Simulation summary

KNaSb₂O₆ [R3, #146] was studied in r²SCAN+D3(BJ) (remark: doubtful: it includes the strain energy of another functional's geometry), where its ΔE_mix vs. R3̄ NaSbO₃ and R3̄ KSbO₃ equals 23.29 meV atom⁻¹.